{"formula": "a Si dangling bond (backed by three O) near the interface of SiO2 on Si0.75Ge0.25(110) strained to Si", "case": "4.3 Å into the amorphous SiO2 from interface 2, total charge 0, reaction: Si• + NH3 → Si-NH2 + H", "xc": "DFT (r2SCAN)", "remark": "one path at one site in one model; the bonds that change differ from those named; an end point may not be fully relaxed; the products have a lower arrangement; not checked against measurements", "FS energy referenced to the separated reactants, neutral dangling bond and gas-phase NH3 [eV]": -0.16}
{"formula": "dangling bond on a silicon atom with two Si and one O nearest neighbors, in the vicinity of the SiO2/Si(001) interface", "case": "1.2 Å into the Si from interface 1, total charge 0, reaction: Si• + NH3 → Si-NH2 + H", "xc": "DFT (r2SCAN)", "remark": "one path at one site in one model; the released atom ends up bonded, not free; an end point may not be fully relaxed; the path dips below its end; not checked against measurements", "FS energy referenced to the separated reactants, neutral dangling bond and gas-phase NH3 [eV]": -0.32}